DFT results

| compound | space group | case | method | remark | result |
|---|---|---|---|---|---|
| rearranged bare monoclinic ZrO₂(001) after replacement of 5.6 O/nm² with 2 Br each | - | 1.07 nm² slab cell | r2SCAN+rVV10 | a rebuilt layer, which a real surface needn't reach | Q_Bader (mean) of added Br bound to 2 Zr -0.61 e; d_Br-Zr (avg.), added Br bound to 2 Zr 2.746 Å |
| the aqueous cleavage of the Ta-O bond of TaO(OH)2-OTaO(OH)2 (a cluster model of Ta2O5) by H3PO4 | - | 6 further explicit waters, etchant at 1 mol/L, an alternative to the lowest path found, a path on which the metal first binds the new group | r2SCAN-D4/SMD//B3LYP-D4 | this method missed its lab check; the metal has fewer neighbors than in many solids, so may react far more easily than its film; the metal may hold too few waters; ωB97M-V's barriers on metals are below measured ones; forms with a further bridge, which can be much lower, were left out | ΔG‡ at 25 °C (maximum rise in G from the reactants or any prior minimum) 66.2 kJ mol⁻¹ |
| wurtzite AlN | P63mc | Ge on Al's site next to Li on Al's site, charge +1, spin 1, about C1 symmetry, nucleus: Al with 4 N at 1.87 to 1.90 Å, 4.62 Å from the atom with the most spin | r2SCAN on HSE06 geometries | the ground state is unsure | quadrupole coupling constant CQ(²⁷Al) 4.76 MHz; atomic spin population (Voronoi partitioning) -0.005 electrons |
| amorphous Ga₂O₃ | - | O atom (bonded to 3 Ga; 3.99 Å from the defect) at an O vacancy (charge 0; the missing O was bonded to 3 Ga; nearest metals Ga at 1.4 Å, Ga at 1.7 Å, Ga at 2.3 Å, Ga at 3.0 Å and Ga at 3.6 Å) | LAK on r2SCAN geometries | such values missed their lab check; a learned potential made the glass | nuclear quadrupole coupling constant C_Q of ¹⁷O 3.54 MHz |
| MgAl2O4 spinel | Fd-3m | Pd on Al's site | r2SCAN with HSE06 band edges | - | highest stable defect charge state 1 e; lowest charge state that is stable -3 e |
| a Ga vacancy near the interface of Al2SiO5 on GaN(0001) | - | 4.1 Å into the GaN from interface 2, the N face, (000-1), of GaN against Al2SiO5, at a site bonded to 4 N | TASK | one site in one model; the defect moves or rebonds away from this site; not converged with the cell's size; the same calculation in HSE06 missed its lab check | effective correlation energy U_eff at charge state +2 -0.14 eV; effective correlation energy U_eff at charge state +1 0.27 eV |
| Ga-Zn-O in the amorphous phase (Ga:Zn at. ratio 2:1) | - | Zn atom (bonded to 5 O; 3.71 Å from the defect) at an O vacancy (charge 0; the missing O was bonded to 2 Ga and 1 Zn; nearest metals Ga at 1.4 Å, Ga at 1.6 Å, Zn at 2.4 Å, Ga at 3.1 Å and Ga at 3.3 Å) | LAK on r2SCAN geometries | such values missed their lab check; a learned potential made the glass | C_Q (e²qQ/h) of ⁶⁷Zn 23.2 MHz |
| HfO2 | Pca21 | Y on Hf's site next to Zr on Hf's site, charge 0, spin 1/2, about C1 symmetry, nucleus: Hf with 7 O at 2.08 to 2.21 Å, 2.13 Å from the atom with the most spin | HSE06 | the electron may be partly the host's own; the isotropic part lacks core polarization | Hf-177 isotropic HFCC -16.5 MHz; ¹⁷⁷Hf dipolar HFC A_dip (A∥ = A_iso + 2A_dip) -0.55 MHz |
| La atom dissolved interstitially in amorphous Ta₃N₅ | - | charge state q = +3, arithmetic mean over cells | r2SCAN | a learned potential made the glass | Q_Bader(La) at the initial minimum of the migration path 2.05 e; total magnetic moment in the initial state of migration 0.0 μ_B; nearest-neighbour distance of La in the initial state of migration 2.39 Å; distortion energy of the amorphous matrix in the initial state of migration 1.76 eV |
| amorphous oxide with a metal composition of In:Ga:Zn = 1:4:1 | - | O atom (bonded to 1 In, 2 Ga and 1 Zn; 2.43 Å from the defect) at interstitial H (charge -1; as H on metal; nearest metals Ga at 1.7 Å, Ga at 1.8 Å, Ga at 2.6 Å, Zn at 2.7 Å and In at 3.1 Å) | r2SCAN | not checked against measurements; a learned potential made the glass; usually not the lowest form at this charge; without the cell's charged background, about 0.2 eV higher per unit of positive charge; with the core hole its sign may differ | O 1s BE shift (initial state only) vs. mean O BE of the defect-free film 0.41 eV; O 1s binding energy shift in the initial-state approximation, relative to the same atom without the defect 0.00 eV |
| 4H-SiC | - | vanadium on the Si site adjacent to a F interstitial defect, 4H polytype, charge +1, spin 1/2, on the quasi-cubic site of Si, about C1 symmetry, nucleus: F with 1 C at 1.44 Å and 1 V at 1.85 Å, part of the defect, 1.85 Å from the atom with the most spin | r2SCAN on HSE06 geometries | - | atomic spin population (Voronoi partitioning) 0.018 electrons |
| hydroxylated α-Al₂O₃(0001) slab carrying 5.1 terminal OH and 5.1 bridging OH groups per square nanometre | - | reaction O-H* + SiH2Cl2 → O-SiH2Cl* + HCl (first ligand exchange), A_cell = 1.37 nm² | rev-vdW-DF2//r2SCAN+rVV10 | not checked against measurements | adsorption energy prior to reaction (negative values indicate binding) -0.47 eV; energy of reaction ΔEr (reactants and products both separated) -0.53 eV; pre-desorption reaction energy E_rxn (vs. separated reactants) -0.64 eV; energy of desorption of the volatile reaction product 0.10 eV |
| α-cristobalite SiO2(101) with 4.9 single silanols per nm² | - | band of the antisymmetric deformation of CH3 bonded to C (8 modes per cell) at the reacting site after the step O-SiMe3* + [AlMe2(OiPr)]2 → O-Al2Me3(OiPr)2* + SiMe4 (earlier: SiMe3(NMe2) binds at O-H and loses NMe2 as HNMe2), 1.6 nm² cell | r2SCAN+rVV10 | such values missed their lab check in r2SCAN+rVV10; the product may have lower forms | intensity-weighted band center in the harmonic approximation 1488 1/cm; ν̃_harm with H replaced by ²H 1071 1/cm |
| substitutional Ti on the Co sublattice at the Σ9 (221)[11̄0] symmetric tilt boundary in fluorite CoSi₂ | - | solute concentration per unit boundary area: 2.36 nm⁻² | r2SCAN + Landauer transport | this method missed its lab check on pure metals' clean boundaries; the solute changed the boundary's structure; may not be converged | excess specific resistance relative to the clean boundary 0.41 fΩ m²; AR 2.39 fΩ m²; electron reflection coefficient R (mean) 66.0 %; Landauer conductance per unit cross-sectional area 0.2761 ×10¹⁵ S/m² |
| hexagonal Re | P6₃/mmc | free-standing 3.11 nm thick (10-10) film, film of 26 atomic layers, two Re-terminated surfaces cut 0.80 Å above the underlying layer, conduction along [12̄10] at 300 K, site-projected using atomic spheres | r2SCAN | - | fraction of the ballistic conductance carried by surface states (more than 75% of their weight within 5 Å of the surface) 12 % |
| a-In-Ga-Zn-O (In:Ga:Zn = 1:2:1) containing an F_i defect | - | per-site values, averaged | HISS | a learned potential made the glass; not checked against measurements; a lower hop is often missed; one hop doesn't show how mobile it is | lowest single-hop migration barrier of F, charge -1 0.99 eV |
| In-Ga-O in the amorphous phase (In:Ga at. ratio 3:1) | - | O atom (bonded to 3 In and 1 Ga; 3.34 Å from the defect) at interstitial H (charge -1; as a hydroxyl; nearest metals In at 2.5 Å, In at 2.6 Å, In at 2.8 Å, In at 3.0 Å and In at 3.3 Å) | HSE06 on r2SCAN geometries | such values missed their lab check; a learned potential made the glass; it may ionize in a larger cell; metals trap two of the electrons, and in HSE06 such forms are almost never as stable as charge +1 | nuclear quadrupole coupling constant C_Q of ¹⁷O -3.23 MHz |
| gas-phase protolysis Ti(N(CH3)2)2Cl2 + HCl → Ti(N(CH3)2)Cl3 + HN(CH3)2 | - | - | ωB97M-V//ωB97X-D3(BJ) | this method missed its lab check on transition metals' reaction enthalpies | enthalpy change of the reaction at 298 K -47.5 kJ mol⁻¹; reaction Gibbs energy ΔrG at 100 °C and 1 bar -55.8 kJ mol⁻¹; reaction Gibbs energy ΔrG at 200 °C and 1 bar -58.2 kJ mol⁻¹; reaction Gibbs energy ΔrG at 300 °C and 1 bar -60.4 kJ mol⁻¹; reaction Gibbs energy ΔrG at 400 °C and 1 bar -62.6 kJ mol⁻¹ |
| surface reaction Hf(NH₃)Cl_ads → HfCl_ads + NH₃_ads at the Hf/N-terminated (100) surface of HfN | - | - | RPBE//rev-vdW-DF2 | this method puts whole depositions too far uphill | energy of reaction with all species adsorbed separately 0.26 eV |
| clean Pt(111) | - | C atom (in C6H14NSi; bonded to H, N and 2 C; one of 2 alike) of reacted SiH3(NiPr2) (split into C6H14NSi (on Pt) and 3 × H (on Pt)), at a coverage of 0.94/nm² | r2SCAN ΔSCF on r2SCAN+rVV10 geometries | not checked against measurements; other products may be lower | initial-state part of the C 1s shift (relative to C bonded to H, N and 2 C in gaseous SiH3(NiPr2), after adding the adsorbate-free surface's work function) 1.51 eV |
| amorphous In-Ga oxide (In:Ga = 1:5) | - | O atom (bonded to 1 In and 2 Ga; 3.56 Å from the defect) (the higher in coupling of 2 such) at an O vacancy holding one H (charge +1; as H on metal; the missing O was bonded to 3 Ga; nearest metals Ga at 1.8 Å, Ga at 1.9 Å, Ga at 2.2 Å, Ga at 3.6 Å and Ga at 3.8 Å) | HSE06 on r2SCAN geometries | such values missed their lab check; a learned potential made the glass | nuclear quadrupole coupling constant C_Q of ¹⁷O 5.79 MHz |
| amorphous InGaZnO4 (cooled at 3 K/ps) | - | O atom (bonded to 2 In and 2 Ga; to 2 In and 1 Ga without the defect; 3.20 Å from the defect) at an O vacancy (charge 0; the missing O was bonded to 2 In and 2 Zn; nearest metals In at 1.9 Å, In at 1.9 Å, Zn at 2.2 Å, Zn at 2.3 Å and Ga at 3.4 Å) | r2SCAN | not checked against measurements; a learned potential made the glass; with the core hole its sign may differ | O 1s BE shift (initial state only) vs. mean O BE of the defect-free film 0.43 eV; O 1s binding energy shift in the initial-state approximation, relative to the same atom without the defect 0.41 eV |
| amorphous oxide with a metal composition of In:Ga:Zn = 2:1:3 | - | Zn atom (bonded to 4 O; to 5 O without the defect; 2.13 Å from the defect) at interstitial H (charge -1; as a hydroxyl; nearest metals Zn at 2.1 Å, Zn at 2.3 Å, Zn at 2.4 Å, In at 2.5 Å and In at 2.7 Å) | HSE06 on r2SCAN geometries | such values missed their lab check; a learned potential made the glass; the structure isn't a minimum in HSE06; metals trap two of the electrons, and in HSE06 such forms are almost never as stable as charge +1; includes a lasting rearrangement of the glass | C_Q (e²qQ/h) of ⁶⁷Zn -20.2 MHz |
| cubic CeO₂ | - | nearest-neighbor Sc_Ce–V_O pair, charge +1, atom: Sc with 7 O at 2.12 to 2.27 Å, part of the defect | HSE06 ΔSCF on r2SCAN geometries | such values missed their lab check, which had only other elements | Sc 2p binding energy minus that of scandium substituting for cerium in charge state -1 -0.26 eV |
| 3C-GaP | - | Li_Ga defect, charge -1, spin 1/2, about C3v symmetry, nucleus: Ga with 4 P at 2.36 to 2.37 Å, 4.39 Å from the atom with the most spin, mean of 3 alike | PBEsol on HSE06 geometries | the isotropic part lacks core polarization | Fermi contact term for ⁶⁹Ga -9.65 MHz; dipolar hyperfine coupling T(⁶⁹Ga) (A∥ = A_iso + 2T) -0.33 MHz |
| a free-standing (-111) film of 6 cation layers cut from monoclinic (P21/c) Hf0.5Zr0.5O2 | - | Hf and Zr in alternate planes, with 2 H2O taken up on each face, doped with 2 Y for Hf and 1 O vacancy per 44 Å² cell, dopants in the outermost cation layer at the face with the higher vacuum level before doping | r2SCAN+rVV10 | not checked against measurements; sensitive to the arrangement of H | change with doping in E_vac(high) − E_vac(low), with high and low denoting the faces as ranked before doping -1.48 eV |
| *MoOF₄ → *MoOF₃ + *F over Mo(321) | - | - | rev-vdW-DF2 | this method puts whole depositions too far uphill | energy of reaction with all species adsorbed separately -1.50 eV |
| Al-doped polar orthorhombic Hf₀.₅Zr₀.₅O₂ (Pca2₁) with Al on 6.25% of cation sites and charge-compensating vacancies on 1.56% of O sites | - | coherent with the (001) plane of the polar phase at +1% biaxial strain, in its own most stable orientation, one SQS supercell (Hf₁₅Zr₁₅Al₂O₆₃) | r2SCAN+rVV10 | - | effective CN of Al 5.0; average bond length of Al 1.899 Å; effective CN of Hf 6.5; average bond length of Hf 2.127 Å; effective CN of Zr 6.5; average bond length of Zr 2.137 Å |
| initially clean InP(110) after adsorption of 2.7 I atoms per nm² | - | removal of one surface atom as InI(g), 1.47 nm² slab cell | HSE06//r2SCAN+rVV10 | not checked against measurements; a rebuilt layer, which a real surface needn't reach; an upper bound | removal energy of the most easily removed site found, with surface species providing any ligands 2.28 eV |
| wurtzite ZnO alloyed with Na and In at 16.7% and 16.7% of the cation sites, respectively | - | fully relaxed Zn₃₂Na₈In₈O₄₈ supercell, one special quasi-random structure | r2SCAN | not checked against measurements; the gap is narrow, which makes responses unsure | static relative permittivity εr normal to c at constant strain 9.89; low-frequency dielectric constant for E ∥ c, clamped cell 10.92 |
| Mg/Ta co-substituted Pca2₁ ZrO₂ (Mg on 6.25% of cation sites, Ta on 12.5% of cation sites) | - | fully relaxed Zr₂₆Ta₄Mg₂O₆₄ supercell, one special quasi-random structure | r2SCAN+rVV10 | not checked against measurements | polycrystalline bulk modulus in the Hill approximation 196 GPa; shear modulus (Voigt–Reuss–Hill average) 103 GPa |
| reaction MeCpH* → (MeCp)* + H* on Si-terminated ZrSi2(021) (axes c < a < b) | - | MeCpH: 1-methylcyclopentadiene | rev-vdW-DF2 | not checked against measurements | energy of reaction with all species adsorbed separately -0.14 eV |